Crystal & Space group & Method & Result \\
\hline
C₈H₁₁N₃O₄Zn & P1̄, #2 & HSE & calculated VBM–CBM gap 4.16 eV \\
BaIr12B6 & R-3m & r²SCAN & elastic constant C11 388 GPa; elastic constant C12 242 GPa; elastic constant C13 193 GPa; elastic constant C33 440 GPa; elastic constant C44 119 GPa; elastic constant C14 -18.4 GPa \\
Cs₂NaCdF₆ & Fm3̄m, #225 & r²SCAN & closest Cd–F contact distance 2.15 Å; closest Na–F contact distance 2.31 Å; closest Cs–F contact distance 3.15 Å \\
Ca2Au7Sn & P-4m2 & r²SCAN & C_abs/V of a small sphere in water (400–700 nm) 28 μm²/μm³; C_abs/V of a small sphere in water (700–1350 nm) 4.3 μm²/μm³ \\
Na2Ba6Mn2Ta2O17 & P-3m1 & r2SCAN+U shifted to the HSE06 gap & zero-frequency electronic refractive index 1.97; ε_inf 3.90; refractive index at 589 nm 2.02; birefringence in the long-wavelength limit 0.050; birefringence at 589 nm 0.057; Abbe number 26 \\
NaTlCdF₆ & P4₂nm, #102 & r²SCAN & VB1–VB2 splitting 0.00 eV \\
Hf₂VFe₅B₂ & P4/mbm, #127 & r²SCAN & bare plasma frequency ω_pl 2.21 eV; Fermi-surface rms average of v_F 2.44 ×10⁵ m/s; ρ_0 × λ 26.4 ×10⁻¹⁶ Ω m²; minimum plasma energy ħω_p 2.14 eV; maximum plasma energy ħω_p 2.34 eV; ρ_0λ along the best axis 21.2 ×10⁻¹⁶ Ω m² \\
LiNiPO₄ (lithium nickel phosphate) & Cmcm, #63 & r2SCAN+U & mean Bader charge on lithium atoms 0.91 e; mean Bader charge on nickel atoms 1.42 e; mean Bader charge on phosphorus atoms 3.87 e; mean Bader charge on oxygen atoms -1.55 e \\
Mn(OH)Br & P6₃mc, #186 & r2SCAN+U+rVV10 & electron density-of-states effective mass 0.36 m_e; conduction band effective density of states N_c at room temperature 5.4e+18 per cm³; E(next same-spin CB) − E(lowest CB) 1.35 eV; effective mass of holes 2.1 m_e; m*_DOS,h 4.8 m_e; VB effective density of states at room temperature 2.6e+20 per cm³ \\
Sn₄Te₃Se & P2/c, #13 & HSE & calculated VBM–CBM gap 0.00 eV \\
CaYAgTe₃ & Pnma, #62 & r2SCAN+rVV10 & atomic volume 29.6 Å^3/atom \\
Rb₃VBr₆ & P2₁/c, #14 & r2SCAN+U+rVV10 & hole band mass in a direction inclined at 10° to [100] 7.0 m_e; hole effective mass along the b axis 16 m_e; m_h at 10° to the (001) plane normal 24 m_e \\
Rb2K3NpO6 & C2/m & r²SCAN & calculated min. direct gap 1.60 eV; calculated electronic band gap E_g with SOC included 1.26 eV \\
YPt2Ge2 & C2/m & r²SCAN & atomic volume 18.6 Å^3/atom \\
C₃H₅AgOS₂ & P2₁/c, #14 & r2SCAN+rVV10 & elastic constant C44 7.3 GPa; elastic constant C55 7.4 GPa; elastic constant C66 8.5 GPa; elastic constant C15 -0.1 GPa; elastic constant C25 1.8 GPa; elastic constant C35 -1.4 GPa \\
Sr₂AgSb & Fm3̄m, #225 & r2SCAN+rVV10 & electron density-of-states effective mass 1.2 m_e; conduction band effective density of states N_c at room temperature 3.4e+19 per cm³; energy offset of the second conduction band from the first 0.71 eV; effective mass of holes 0.11 m_e; m*_DOS,h 0.62 m_e; VB effective density of states at room temperature 1.2e+19 per cm³ \\
Co₂NiRh₅ & I4/mmm, #139 & r²SCAN & atomic volume 13.0 Å^3/atom \\
C₁₀H₈O₄ & P1̄, #2 & r2SCAN+rVV10 & n(C 2p) per atom summed over filled states 2.5; occupied C 2p band center relative to the valence band maximum -5.61 eV; n(H 1s) per atom summed over filled states 0.6; occupied H 1s band center relative to the valence band maximum -6.40 eV; n(O 2p) per atom summed over filled states 4.4; occupied O 2p band center relative to the valence band maximum -5.15 eV \\
YbAu2 & I4/mmm & r²SCAN & Yb 5d contribution to N(E_F) in states per eV per Yb atom 0.52; Yb 4f contribution to N(E_F) in states per eV per Yb atom 3.48; Au 5d contribution to N(E_F) in states per eV per Au atom 0.040 \\
CaFe₂Si₄O₁₂ & C2, #5 & r2SCAN+U shifted to the HSE06 gap & principal refractive index at 589 nm (axis inclined 3° to c) 1.77; refractive index n_b at 589 nm 1.80; refractive index at 589 nm nearly normal to the bc plane 1.82 \\
Tl₂FeSnCl₆ & P1̄, #2 & r2SCAN+U+rVV10 shifted to the HSE06 gap & zero-frequency electronic refractive index 2.07; ε_inf 4.30; refractive index at 589 nm 2.16; birefringence in the long-wavelength limit 0.033; birefringence at 589 nm 0.037; Abbe number 17 \\
TiRh₃Ge₂ & P6₃/mmc, #194 & r²SCAN & C_abs/V of a small sphere in water (400–700 nm) 8.5 μm²/μm³; C_abs/V of a small sphere in water (700–1350 nm) 4.2 μm²/μm³ \\
Sr₅Ag₂Ga & I4/mcm, #140 & r²SCAN & elastic constant C11 39.2 GPa; elastic constant C12 20.1 GPa; elastic constant C13 18.3 GPa; elastic constant C33 33.5 GPa; elastic constant C44 11.4 GPa; elastic constant C66 15.6 GPa \\
NiSe₄ & P2₁/c, #14 & HSE & max. abs. magnetic moment per Ni atom (within atomic spheres) 0.97 Bohr magnetons; max. abs. magnetic moment per Se atom (within atomic spheres) 0.15 Bohr magnetons \\